Compound  Case  Theory  Remark  Result
amorphous InGaZnO4 of low density (5.24 g/cm³)  O atom (bonded to 1 In, 1 Ga and 1 Zn; 3.48 Å from the defect) at an O vacancy holding one H (charge -1; as H on metal; the missing O was bonded to 1 In and 2 Zn; nearest metals In at 1.7 Å, Zn at 1.8 Å, Zn at 1.9 Å, Zn at 2.5 Å and Zn at 3.2 Å)  LAK on r²SCAN geometries  such values missed their lab check; a learned potential made the glass; metals trap two of the electrons, and in HSE06 such forms are almost never as stable as charge +1  oxygen-17 quadrupolar coupling C_Q 5.20 MHz
amorphous InGaZnO_x (In/Ga/Zn molar ratio 5/1/6)  O atom (bonded to 4 In; 3.90 Å from the defect) at interstitial H (charge -1; as a hydroxyl; nearest metals In at 2.6 Å, In at 2.7 Å, In at 2.7 Å, Zn at 2.8 Å and Ga at 2.9 Å)  HSE06 on r²SCAN geometries  such values missed their lab check; a learned potential made the glass; metals trap two of the electrons, and in HSE06 such forms are almost never as stable as charge +1; includes a lasting rearrangement of the glass  oxygen-17 quadrupolar coupling C_Q -1.91 MHz
amorphous InGaZnO_x (In/Ga/Zn molar ratio 1/1/2)  O atom (bonded to 2 In and 1 Zn; 3.45 Å from the defect) at an O vacancy (charge +2; the missing O was bonded to 2 In and 1 Ga; nearest metals In at 2.2 Å, Ga at 2.5 Å, In at 2.5 Å, Zn at 3.4 Å and In at 3.9 Å)  DFT (r2SCAN)  such values missed their lab check; a learned potential made the glass; includes a lasting rearrangement of the glass  oxygen-17 quadrupolar coupling C_Q 5.09 MHz; η<sub>Q</sub> 0.15
amorphous InGaZnO_x (In/Ga/Zn molar ratio 10/1/1)  O atom (bonded to 3 In; 2.51 Å from the defect) (the higher in coupling of 2 such) at an O vacancy holding two H (charge 0; as two H on metals; the missing O was bonded to 3 In; nearest metals In at 1.7 Å, In at 2.3 Å, In at 2.3 Å, In at 3.1 Å and In at 3.6 Å)  DFT (r2SCAN)  such values missed their lab check; a learned potential made the glass  oxygen-17 quadrupolar coupling C_Q 4.80 MHz; η<sub>Q</sub> 0.20
amorphous In-Ga-Zn oxide (In:Ga:Zn = 5:1:3)  O atom (bonded to 2 In and 2 Zn; 3.16 Å from the defect) at interstitial H (charge +1; as a hydroxyl; nearest metals Zn at 2.4 Å, In at 2.7 Å, In at 2.9 Å, In at 2.9 Å and In at 2.9 Å)  HSE06 on r²SCAN geometries  such values missed their lab check; a learned potential made the glass; includes a lasting rearrangement of the glass  oxygen-17 quadrupolar coupling C_Q 2.18 MHz
amorphous Ga<sub>2</sub>O<sub>3</sub>  O atom (bonded to 3 Ga; 3.53 Å from the defect) at interstitial H (charge -1; as a hydroxyl; nearest metals Ga at 2.0 Å, Ga at 2.5 Å, Ga at 2.5 Å, Ga at 3.1 Å and Ga at 3.7 Å)  HSE06 on r²SCAN geometries  such values missed their lab check; a learned potential made the glass; metals trap two of the electrons, and in HSE06 such forms are almost never as stable as charge +1  oxygen-17 quadrupolar coupling C_Q 4.64 MHz
amorphous InGaZnO_x (In/Ga/Zn molar ratio 4/1/1)  O atom (bonded to 2 In and 1 Ga at 1.81 to 2.15 Å), quenched sample no. 2, free of defects  LAK on r²SCAN geometries  such values missed their lab check; a learned potential made the glass  oxygen-17 quadrupolar coupling C_Q 5.51 MHz
amorphous InGaZnO_x (In/Ga/Zn molar ratio 3/1/2)  O atom (bonded to 1 In and 3 Zn; 3.17 Å from the defect) at an O vacancy holding two H (charge 0; as two H on metals; the missing O was bonded to 2 In and 1 Ga; nearest metals In at 1.8 Å, Ga at 2.1 Å, In at 2.4 Å, Ga at 3.1 Å and Zn at 3.4 Å)  DFT (r2SCAN)  such values missed their lab check; a learned potential made the glass; includes a lasting rearrangement of the glass  oxygen-17 quadrupolar coupling C_Q 2.86 MHz; η<sub>Q</sub> 0.41
amorphous ternary oxide containing indium and gallium in a mole ratio of 3 to 1  O atom (bonded to 4 In; 2.82 Å from the defect) at interstitial H (charge +1; as a hydroxyl; nearest metals In at 2.5 Å, In at 2.7 Å, In at 2.7 Å, In at 2.9 Å and In at 3.0 Å)  LAK on r²SCAN geometries  such values missed their lab check; a learned potential made the glass; includes a lasting rearrangement of the glass  oxygen-17 quadrupolar coupling C_Q 2.15 MHz